| Formula | Space group | Case | Method | Remark | Mean electron effective mass [electron masses] |
|---|---|---|---|---|---|
| K₂BaS₂ | P3̄m1, trigonal | - | PBE+D3(BJ) | - | 0.32 |
| MgCdZn2O4 | Pm | +2% uniaxial strain along [001], other dimensions held | LDA | - | 0.17 |
| ordered GaP₀.₅As₀.₅ | P3m1, trigonal | - | r2SCAN | - | 0.14 |
| ZnSiN2 | R-3m | - | LDA | - | 0.42 |
| calcite-type gallium borate | - | ε_biax = -1.2% in the (0001) plane | PBEsol | - | 0.61 |
| tetragonal zirconium dioxide | - | +1.2% [110] uniaxial strain | LDA | - | 0.72 |
| HfPbBa₂O₆ | Fm3̄m, cubic | with the lattice vectors of Ba₂PbTiO₆ | PBEsol | doubtful | 0.40 |
| ordered ZrS₀.₅Se₁.₅ | P3̄m1, trigonal | - | SCAN | - | 0.48 |